{"formula": "GaAs₃O₉", "sg": "Cc, No. 9", "xc": "DFT (r2SCAN)", "stiffness coefficient c11 [GPa]": 106, "stiffness coefficient c12 [GPa]": 52.0, "stiffness coefficient c13 [GPa]": 25.8, "stiffness coefficient c22 [GPa]": 123, "stiffness coefficient c23 [GPa]": 35.4, "stiffness coefficient c33 [GPa]": 77.6}
{"formula": "Ca₄LaO(BO₃)₃ (LaCOB)", "sg": "Cm, No. 8", "xc": "DFT (r2SCAN)", "stiffness coefficient c46 [GPa]": 6.3}
{"formula": "SnMgCu₂Te₄", "sg": "I-42m, No. 121", "xc": "r²SCAN+rVV10 and r²SCAN", "stiffness coefficient c11 [GPa]": 64.9, "stiffness coefficient c12 [GPa]": 42.6, "stiffness coefficient c13 [GPa]": 41.9, "stiffness coefficient c33 [GPa]": 68.6, "stiffness coefficient c44 [GPa]": 25.8, "stiffness coefficient c66 [GPa]": 28.6}
{"formula": "Mg(IO₃)₂ (magnesium iodate)", "sg": "P2₁, No. 4", "xc": "DFT (r2SCAN)", "stiffness coefficient c11 [GPa]": 101, "stiffness coefficient c12 [GPa]": 19.5, "stiffness coefficient c13 [GPa]": 23.0, "stiffness coefficient c22 [GPa]": 26.9, "stiffness coefficient c23 [GPa]": 29.0, "stiffness coefficient c33 [GPa]": 102}
{"formula": "Nb2Co2AlSb", "sg": "I-42d", "xc": "DFT (r2SCAN)", "stiffness coefficient c11 [GPa]": 326, "stiffness coefficient c12 [GPa]": 99.0, "stiffness coefficient c13 [GPa]": 97.4, "stiffness coefficient c33 [GPa]": 318, "stiffness coefficient c44 [GPa]": 85.0, "stiffness coefficient c66 [GPa]": 86.2}
{"formula": "Ag3IrF7", "sg": "Cm", "xc": "PBEsol+U", "stiffness coefficient c46 [GPa]": -8.1}
{"formula": "K₂Se₃ (dipotassium triselenide)", "sg": "Cmc2₁, No. 36", "xc": "r²SCAN+rVV10 and r²SCAN", "stiffness coefficient c44 [GPa]": 10.9, "stiffness coefficient c55 [GPa]": 15.2, "stiffness coefficient c66 [GPa]": 11.8}
{"formula": "PtCa₈N₄", "sg": "F-43m, No. 216", "xc": "DFT (r2SCAN)", "stiffness coefficient c11 [GPa]": 61.6, "stiffness coefficient c12 [GPa]": 49.0, "stiffness coefficient c44 [GPa]": 17.4}